Within r2SCAN meta-GGA, Sc2SbTe (P-6m2) is found to have a bulk modulus of 68 GPa.
Within r2SCAN meta-GGA, CoZrP (112) (Pnma) (treated as non-magnetic) is found to have an electron work function of 3.9 eV.
Within r2SCAN meta-GGA, AlInCu2Se2S2 (C2) is found to have a magnetic moment of 0.0 Bohr magnetons per atom.
Pt3Li2Ge (R-3m) was studied in r2SCAN meta-GGA, where its magnetic moment equals 0.0 Bohr magnetons per atom.
Within r2SCAN meta-GGA, RhGa2 (Fm-3m) is found to have a ρ of 8.06 g/cm^3, a formation energy with respect to competing phases of 96 meV/atom, an energy of cohesion of 4.18 eV per atom and a total DOS at the Fermi energy of 0.46 per eV per atom.
Within r²SCAN+U, SrV2O5 (Pmmn) is found to have an average volume per atom of 13 Å³/atom.
Within derived from AMSET without the carriers' screening of phonons (r²SCAN's bands fitted to HSE06's, with spin-orbit coupling), and from the phonons' Boltzmann equation (r²SCAN), La2BaO4 (Pnma) is found to have a ZT_max (n-type, T = 900 K, κph scaled from 300 K) of 0.175.
ZrHf2N (C2221) was studied in r2SCAN meta-GGA, where its shear modulus equals 79 GPa and its Young's modulus E equals 203 GPa.
Within r2SCAN meta-GGA, PdO2 (P42/mnm) is found to have a ρ of 7.16 g/cm^3, a formation energy with respect to competing phases of 47 meV/atom, an energy of cohesion of 3.66 eV per atom and a total DOS at the Fermi energy of 0.64 per eV per atom. Measurements on it find a density of 7.44 g/cm³ (rutile, powder, pycnometric).
Hf6C (P-31m) was studied in r²SCAN, for the best-conducting or the mean polarisation (remark: above a zero of ε1 at 0.64 eV that is too damped to count), where its first plasmon energy Ep (best-conducting or mean polarisation) equals 8.79 eV.
InCu2S3 (Cc) (temperature: 300) was studied in Boltzmann equation in r²SCAN (remark: without scattering by electrons; metallic, and in good metals electrons carry most of the heat; the lattice part leaves out scattering by electrons, so may be too high), where its average κL (r2SCAN, 300 K) equals 12.78 W m⁻¹ K⁻¹, its r2SCAN BTE phonon thermal conductivity κph in the direction of poorest heat conduction at 300 K equals 12.12 W m⁻¹ K⁻¹ and its max-to-min anisotropy ratio of the phonon thermal conductivity at 300 K from r²SCAN BTE calculations equals 1.12.
GaCd2CuSe2S2 (Cm) was studied in r²SCAN+rVV10, where its ρ equals 4.95 g/cm^3, its formation energy with respect to competing phases equals 117 meV/atom and its energy of cohesion equals 3.28 eV per atom.